Within optB88-vdW//r2SCAN+rVV10, dichlorobis(cyclopentadienyl)hafnium adsorbed on a full inhibitor layer of butanethiol (bound by BuSH → C4H9S* + ½ H2; 6.1 per nm²) on W(110) (clean surface) (slab cell with a surface area of 1.48 nm²) (remark: not checked against measurements) is found to have an adsorption energy for molecular (undissociated) adsorption, negative if favorable of -0.52 eV.
Within ωB97M-V//r2SCAN+rVV10, H2 adsorbed on a full inhibitor layer of butanoic acid (bound by nPrCOOH + OH* → C4H7O2* + H2O; 3.4 per nm²) on a-SiO$_2$ (4.1 OH/nm²) (slab cell with a surface area of 1.45 nm²) (remark: r2SCAN+rVV10 missed its lab check on layers' densities and losses; one patch of a glass that a learned potential made; the slab has a lower form) is found to have an adsorption energy for molecular (undissociated) adsorption, negative if favorable of -0.13 eV.
Tricarbonyl(trimethylenemethane)ruthenium adsorbed on Mo(110), with half a layer of O in threefold hollows (2×1) (1.12 nm² cell) was studied in rev-vdW-DF2//r2SCAN+rVV10 (remark: not checked against measurements; a lower, reacted state exists), where its adsorption energy for molecular (undissociated) adsorption, negative if favorable equals -0.69 eV.
Trichloro(cyclopentadienyl)hafnium adsorbed on a full inhibitor layer of aniline (bound by aniline + OH* → C6H6N* + H2O; 4.2 per nm²), less one molecule per cell, on a-HfO$_2$ (6.7 OH/nm²) (slab cell with a surface area of 1.19 nm²) was studied in optB88-vdW//r2SCAN+rVV10 (remark: not checked against measurements; one patch of a glass that a learned potential made), where its adsorption energy for molecular (undissociated) adsorption, negative if favorable equals -0.95 eV.
Within optB88-vdW//r2SCAN+rVV10, HfCl4 adsorbed on a full inhibitor layer of butanethiol (bound by BuSH + NH2* → C4H9S* + NH3; 3.4 per nm²) on dimerized Si(100)-(2×1) slab bearing one NH$_2$ per dimer along one side of the row and one H per dimer along the other (slab cell with a surface area of 1.18 nm²) (remark: not checked against measurements) is found to have an adsorption energy for molecular (undissociated) adsorption, negative if favorable of -0.99 eV.
Within rev-vdW-DF2//r2SCAN+rVV10, tricarbonyl(2,3-dimethylbutadiene)ruthenium adsorbed on hydroxylated rutile SnO$_2$(110) carrying 4.7 terminal OH per nm² and 4.7 bridging OH per nm² (slab cell with a surface area of 1.29 nm²) (remark: not checked against measurements; sensitive to the slab's thickness) is found to have an adsorption energy for molecular (undissociated) adsorption, negative if favorable of -0.53 eV.
Tetrakis(dimethylamido)hafnium adsorbed on a full inhibitor layer of p-toluidine (bound by toluidine → C7H8N* + ½ H2; 1.9 per nm²), less one molecule per cell, on Ru(0001) (clean surface) (slab cell with a surface area of 1.57 nm²) was studied in optB88-vdW//r2SCAN+rVV10 (remark: not checked against measurements), where its adsorption energy for molecular (undissociated) adsorption, negative if favorable equals -1.92 eV.
Mo(CO)6 adsorbed on a full inhibitor layer of methanethiol (bound by MeSH → CH3S* + ½ H2; 6.2 per nm²) on clean (100) surface of TiN (slab cell with a surface area of 1.78 nm²) was studied in rev-vdW-DF2//r2SCAN+rVV10 (remark: not checked against measurements), where its adsorption energy for molecular (undissociated) adsorption, negative if favorable equals -0.33 eV.